First-principles data

When tetragonal zirconium iron cobalt phosphide ZrFeCoP2 (I-4m2) is calculated with DFT (r2SCAN), the E_f is -0.84 eV per atom.

We ran DFT (r2SCAN) on tetragonal scandium aluminum germanide Sc4AlGe7 (I-4m2) and found that its E_f is -0.56 eV per atom.

We ran DFT (r2SCAN) on LiNbSiO5 (C2/c) and found that its E_f is -2.87 eV per atom.

We ran DFT (r2SCAN) on Ca12MgCu5 (Immm) and found that its E_f is -0.04 eV per atom.

When Np2H2BrCl3 (Pm) is calculated with r²SCAN+rVV10, the E_f is -1.81 eV per atom.

When orthorhombic lithium indium chloride LiInCl2 (Ima2) is calculated with r²SCAN+rVV10, the E_f is -1.53 eV per atom.

When tetragonal potassium thallium cadmium fluoride K2TlCd2F7 (I4/mmm) is calculated with DFT (r2SCAN), the E_f is -2.54 eV per atom.

We ran DFT (r2SCAN) on monoclinic PtGe13Si17P (Pm) and found that its E_f is -0.01 eV per atom.

We ran DFT (r2SCAN) on monoclinic calcium titanium oxide Ca2TiO4 (P2_1/c) and found that its E_f is -3.33 eV per atom.

We ran r²SCAN+rVV10 on triclinic C16H23N3O5 (P1) and found that its E_f is -0.28 eV per atom.

We ran r²SCAN+rVV10 on triclinic C10H11ClN3O4P (P-1) and found that its E_f is -0.33 eV per atom.

We ran r²SCAN+rVV10 on CrTiTe4 (P2/m) and found that its E_f is -0.58 eV per atom.

When Sr4Fe3IrO12 (P4/m) is calculated with r²SCAN+U, the E_f is -2.21 eV per atom.

When CaNi2O4 (C2/c) is calculated with r²SCAN+U, the E_f is -1.59 eV per atom.

We ran DFT (r2SCAN) on Mg2In3VS8 (R-3m) and found that its E_f is -1.09 eV per atom.

We ran DFT (r2SCAN) on triclinic sodium copper palladium fluoride NaCuPd2F8 (P-1) and found that its E_f is -1.78 eV per atom.

We ran DFT (r2SCAN) on MgVFe4 (F-43m) and found that its E_f is 0.03 eV per atom.

We ran r²SCAN+rVV10 on monoclinic yttrium tin sulfide Y5SnS5 (C2/m) and found that its E_f is -2.06 eV per atom.

When tetragonal ScRh4In3 intermetallic (I4/mmm) is calculated with DFT (r2SCAN), the E_f is -0.73 eV per atom.

We ran DFT (r2SCAN) on tetragonal Ti2V2Pd intermetallic (I4/mmm) and found that its E_f is -0.29 eV per atom.

We ran r²SCAN+rVV10 on orthorhombic K8P2S (Immm) and found that its E_f is -0.59 eV per atom.

When monoclinic strontium gadolinium bismuth oxide Sr2GdBiO6 (P2_1/c) is calculated with DFT (r2SCAN), the E_f is -2.63 eV per atom.

We ran DFT (r2SCAN) on tetragonal Rh2CoSn intermetallic (I4/mmm) and found that its E_f is -0.27 eV per atom.

When tetragonal TaNb4Ga3 intermetallic (I4/mcm) is calculated with DFT (r2SCAN), the E_f is -0.40 eV per atom.

We ran DFT (r2SCAN) on YVPd6 (P4/mmm) and found that its E_f is -0.57 eV per atom.

When monoclinic Na2BePH (P2_1/m) is calculated with DFT (r2SCAN), the E_f is -0.44 eV per atom.

We ran DFT (r2SCAN) on tetragonal yttrium copper antimonide YCuSb2 (P4/nmm) and found that its E_f is -0.70 eV per atom.

We ran DFT (r2SCAN) on Co2Sc3B2N3 (I4/mmm) and found that its E_f is -1.36 eV per atom.

We ran DFT (r2SCAN) on orthorhombic TiCoGa2 intermetallic (Cmcm) and found that its E_f is -0.37 eV per atom.

We ran DFT (r2SCAN) on Sc2MgAg6 (C2/m) and found that its E_f is -0.20 eV per atom.

We ran DFT (r2SCAN) on orthorhombic lutetium nickel silicide LuNiSi2 (Cmcm) and found that its E_f is -0.81 eV per atom.

We ran r²SCAN+U+rVV10 on trigonal potassium silver manganese bromide KAgMnBr6 (P312) and found that its E_f is -0.89 eV per atom.